With r2SCAN, we obtain for Cl₄I₂Rb₂Te (I4/m) (on the lattice of Cs2TeCl4I2) a G_Hill of 3.54 GPa, a VRH Young's modulus of 9.12 GPa, a single-crystal elastic constant C11 of 10.65 GPa, a single-crystal elastic constant C12 of 3.77 GPa and a single-crystal elastic constant C13 of 6.12 GPa.

With PET-OMAD-S (machine-learned potential), we obtain for BCuHgS₄Zn (I-4) a G_Hill of 35.19 GPa, a VRH Young's modulus of 93.05 GPa, a single-crystal elastic constant C11 of 123.5 GPa, a single-crystal elastic constant C12 of 77.02 GPa, a single-crystal elastic constant C13 of 70.71 GPa and a single-crystal elastic constant C33 of 105.3 GPa.